First-principles data

Within Boltzmann equation in r²SCAN, with V's mass set to 157, monoclinic Ca5VO6 (C2/m) (temperature: 300, mass of: V, mass: 157.0) (remark: without scattering by spins) is found to have a mean lattice thermal conductivity at 300 K by the Boltzmann equation in r2SCAN, with one element's mass changed of 10.53 W/(m K), a lattice thermal conductivity in its best direction at 300 K by the Boltzmann equation in r2SCAN, with one element's mass changed of 11.53 W/(m K), a lattice thermal conductivity in its worst direction at 300 K by the Boltzmann equation in r2SCAN, with one element's mass changed of 9.19 W/(m K), a ratio of the best direction's lattice thermal conductivity to the worst's at 300 K by the Boltzmann equation in r2SCAN, with one element's mass changed of 1.25, a mean lattice thermal conductivity with one isotope of each element at 300 K by the Boltzmann equation in r2SCAN, with one element's mass changed of 10.66 W/(m K) and a lattice thermal conductivity along a at 300 K by the Boltzmann equation in r2SCAN, with one element's mass changed of 10.88 W/(m K).

Within Boltzmann equation in r²SCAN+rVV10, with Cd's mass set to 200.6, Cd3SeS2 (Fdd2) (temperature: 300, mass of: Cd, mass: 200.6) is found to have a mean lattice thermal conductivity at 300 K by the Boltzmann equation in r2SCAN, with one element's mass changed of 3.78 W/(m K), a lattice thermal conductivity in its best direction at 300 K by the Boltzmann equation in r2SCAN, with one element's mass changed of 3.91 W/(m K), a lattice thermal conductivity in its worst direction at 300 K by the Boltzmann equation in r2SCAN, with one element's mass changed of 3.62 W/(m K), a ratio of the best direction's lattice thermal conductivity to the worst's at 300 K by the Boltzmann equation in r2SCAN, with one element's mass changed of 1.08, a mean lattice thermal conductivity with one isotope of each element at 300 K by the Boltzmann equation in r2SCAN, with one element's mass changed of 3.85 W/(m K) and a mean width of the phonons, as a share of their frequency, at 300 K by the Boltzmann equation in r2SCAN, with one element's mass changed of 1.15 %.